Calculated properties

| Compound | Space group | Case | experiment | Method | Remark | Result |
|---|---|---|---|---|---|---|
| TiSnS4 | P2/m | sheet, 1 layer | - | PBE+D3(BJ) | - | energy of cleavage 0.40 J/m2 |
| Li3AlGa2S6 | C2 | sheet, 2 layers | - | PBE+D3 | - | E_vac − E_VBM 6.80 eV |
| HfNbW2C3 | R3m | neutral C interstitial, 28-atom cell | - | GGA-PBE | - | electronic DOS in a window of about ±0.4 eV centered on the Fermi energy 0.363 states/eV per atom |
| NbSi3C4 | R3m, no. 160 | neutral silicon vacancy (site 1 of 3), 32-atom supercell | - | GGA-PBEsol | doubtful: the average over energy may be far from the value at the Fermi level itself, and can even change the other way | electronic DOS in a window of about ±0.4 eV centered on the Fermi energy 0.332 states/eV per atom |
| gallium selenide | - | sheet | - | PBE0@PBE | - | E_vac − E_VBM 6.67 eV |
| wurtzite boron phosphide (10-10) surface | P63mc, no. 186 | 16.5 Å thick film | - | HSE | - | E_vac − E_VBM 5.35 eV |
| SnSiC2 | P3m1 | neutral Sn-on-Si antisite (site 3 of 3), 36-atom cell | - | GGA-PBEsol | - | average outward relaxation of the first-neighbor shell around the defect 0.211 Å; maximum host-atom displacement 0.214 Å |
| CaCdCl4 | C2/m, no. 12 | - | - | PBE+D3 | - | V/N 26.3 Å³/atom |
| La4BiSb (100) surface | I4mm, no. 107 | 9.4 Å thick film | - | r²SCAN | doubtful: it includes the strain energy of another functional's geometry | specific surface energy 0.83 J/m2 |
| Zn2PBr | R3m, no. 160 | - | - | DFT-LDA | without LO-TO splitting | highest-frequency Γ mode without LO–TO splitting 363 cm-1 |
| C11b niobium disilicide (001) surface | - | 16.3 Å thick film | - | DFT-LDA | - | mean distance to the closest neighbouring atom 2.575 Å; slab thickness d between the centres of the outermost atoms 14.36 Å; closest atom–atom distance 2.494 Å |
| indium antimonide | - | (10-10) film, approximately 12 Å thick, with P on the outermost Sb sites | - | GGA-PBEsol | - | E_vac − E_VBM 4.94 eV |
| β-tin nitride | P63/m, no. 176 | neutral lithium interstitial, 28-atom supercell | - | GGA-PBE | doubtful | net spin magnetisation per cell 0.005 μB; maximum local spin moment 0.000 μB |
| CoAgAs4 (010) surface | P21/c, no. 14 | 9.0 Å thick film | - | GGA-PBEsol | - | calculated energy gap 0.00 eV |
| Zn3S2Se | P3m1 | neutral Se vacancy (site 1 of 2), 36-atom cell, from the pure elements | - | GGA-PBEsol | - | formation enthalpy 3.20 eV |
| 1T-tin diselenide | - | sheet, number of layers: 2 | - | DFT-LDA | - | E_vac − E_VBM 6.14 eV |
| orthorhombic tridymite (silica) | C2221, no. 20 | - | SiO2 (quartz, P3121): band gap = 9.0 eV (approximate) | GGA-PBEsol | - | calculated energy gap 5.41 eV |
| copper iron selenide | P-42m, no. 111 | neutral iron-on-copper antisite (10-fold site), 32-atom supercell, referenced to the pure elements | - | r²SCAN | doubtful: it includes the strain energy of another functional's geometry | formation enthalpy -0.18 eV |
| TaNb2 (001) surface | Fmmm, no. 69 | 21.1 Å thick film | - | GGA-PBE | - | mean distance to the closest neighbouring atom 2.825 Å; slab thickness d between the centres of the outermost atoms 18.51 Å; closest atom–atom distance 2.780 Å |
| In2Al2S3Se | Pm | - | - | GGA-PBEsol | - | mean nearest-neighbour (NN) distance of aluminum for a coordination number of 4 2.422 Å |
| YLuO3 | P3m1, no. 156 | - | - | r²SCAN | - | lattice constant a 3.619 Å; lattice constant c 5.801 Å; ρ 7.870 g/cm3; mean distance to the closest neighbouring atom 2.245 Å; mean nearest-neighbour (NN) distance of lutetium for a coordination number of 4 2.182 Å |
| WMoO6 | Pm | sheet, 1 layer | - | GGA-PBE | doubtful | electron affinity 7.09 eV |
| In3Ga3Se2Te4 | Cm, no. 8 | sheet, 1 ML | - | DFT-LDA | doubtful | E_vac − E_VBM 5.39 eV |
| Zr2AlP | Pmn21, no. 31 | - | - | GGA-PBEsol | - | electronic DOS in a window of about ±0.4 eV centered on the Fermi energy 0.372 states/eV per atom |